Calculated properties

Calculations on CsNa2Au3As2 in R-3m with r2SCAN+rVV10 yield a volume of 25.1 Å³ per atom.
With r2SCAN+rVV10, we obtain for FePS4 in P2_1/m a formation energy of -0.35 eV per atom.
Calculations on Be4OF6 in C2 with r2SCAN yield a formation energy of -3.38 eV per atom.
With r2SCAN, we obtain for YPtAs in P6_3mc a density of 9.81 g/cm³, an energy above competing phases of 14 meV/atom, a cohesive energy of 5.59 eV/atom and a states at Fermi level of 0.23 per eV per atom.
With PBE, we obtain for TiO2 in P-62m a formation energy of -2.71 eV per atom. As measured, TiO2 (phase not stated) has a formation enthalpy of -944.7 kJ/mol, or -3.264 eV/atom (298 K).
Calculations on Rb2BrF in R-3m with r2SCAN+rVV10 yield a formation energy of -2.40 eV per atom.
With r2SCAN, we obtain for CsPaF6 in P-31c a volume of 24.6 Å³ per atom.
With r2SCAN+rVV10, we obtain for PbHgF6 in R-3 a volume of 15.3 Å³ per atom.